Within DFT-PBEsol, a (100)-oriented surface of TbNi2Ge2 in I4/mmm, tetragonal (4.0 Å film) is found to have a surface energy γ of 1.55 J/m^2.
The (100) surface of ScCuSSe in C2/m (12.4 Å film) was studied in vdW-DF3-opt1 (remark: doubtful: it includes the strain energy of another functional's geometry), where its surface energy γ equals 0.49 J/m^2.
Within DFT (r2SCAN), a (110)-oriented surface of TiNbV in P4/nmm, tetragonal (8.9 Å film) is found to have a surface energy γ of 2.18 J/m^2.
Within HISS, a (101)-oriented surface of TiAu2 in I4/mmm, tetragonal (12.7 Å film) (remark: doubtful: it includes the strain energy of another functional's geometry) is found to have a surface energy γ of 1.97 J/m^2.
Within r2SCAN+SOC, a (11-20)-oriented surface of SrLaPt2P2 in P-3m1, trigonal (6.2 Å film) (remark: doubtful: it includes the strain energy of another functional's geometry) is found to have a surface energy γ of 1.24 J/m^2.
The (110) surface of AlN in P42/mnm (5.6 Å film) was studied in DFT (r2SCAN), where its surface energy γ equals 2.60 J/m^2.
Within r2SCAN+rVV10, the (11-20) surface of La2PAs in R-3m (8.5 Å film) (remark: doubtful: it includes the strain energy of another functional's geometry) is found to have a surface energy γ of 1.33 J/m^2.
Within DFT-PBEsol, a (10-10)-oriented surface of Ba2Sr7 in P-3m1, trigonal (11.6 Å film) is found to have a surface energy γ of 0.45 J/m^2.
Within DFT (LDA), the (001) surface of K2SbBr5 in C2 (15.7 Å film) (remark: doubtful: it includes the strain energy of another functional's geometry) is found to have a surface energy γ of 0.08 J/m^2.
Within PET-OMat-S (machine-learned potential), a (010)-oriented surface of Ta11W in Cmmm, orthorhombic (13.9 Å film) is found to have a surface energy γ of 2.22 J/m^2.
Within hybrid DFT (HSE06), a (001)-oriented surface of AgS2 in Pa-3, cubic (12.2 Å film) (remark: doubtful: it includes the strain energy of another functional's geometry) is found to have a surface energy γ of 0.20 J/m^2.
Within DFT (r2SCAN), a (10-10)-oriented surface of Y3IrPd2Al3 in P-62m, hexagonal (18.1 Å film) is found to have a surface energy γ of 1.37 J/m^2.